Task: estimate the r²SCAN+U+rVV10 result for K$_{2}$InCrBr$_{6}$ (space group P2$_{1}$/c).
Answer: computed band gap 0.73 eV

Q: What does DFT (r2SCAN) give for Ni$_{6}$Zn$_{5}$In (space group Immm)?
A: The computed band gap is 0.00 eV.

Q: What does hybrid DFT (HSE06) give for Rb$_{2}$SrPaS$_{4}$ (space group P2/m)?
A: The computed band gap is 1.95 eV.

Task: estimate the hybrid DFT (HSE06) result for HgP (space group R-3m).
Answer: computed band gap 0.16 eV

Task: estimate the hybrid DFT (HSE06) result for ZrPdAgAl (space group F-43m).
Answer: computed band gap 0.00 eV

Task: estimate the GW (G₀W₀@r²SCAN) result for Sr$_{2}$ScGaO$_{5}$ (space group Ima2).
Answer: computed band gap 5.15 eV

Task: estimate the hybrid DFT (HSE06) result for C$_{6}$H$_{5}$BF$_{2}$O$_{2}$ (space group P2$_{1}$/c).
Answer: computed band gap 4.58 eV

Q: What does hybrid DFT (HSE06) give for PbRe$_{2}$O$_{6}$ (space group R-3m)?
A: The computed band gap is 0.00 eV.

Task: estimate the hybrid DFT (HSE06) result for ScGaBr$_{4}$ (space group C2/m).
Answer: computed band gap 2.00 eV

Task: estimate the DFT (r2SCAN) result for NiGeP3 (space group Cc).
Answer: computed band gap 0.00 eV

Task: estimate the hybrid DFT (HSE06) result for Ba3Fe2GaO9 (space group P-3m1).
Answer: computed band gap 0.00 eV

Q: What does hybrid DFT (HSE06) give for Mg$_{2}$Pt$_{3}$Ge (space group P6$_{3}$/mmc)?
A: The computed band gap is 0.00 eV.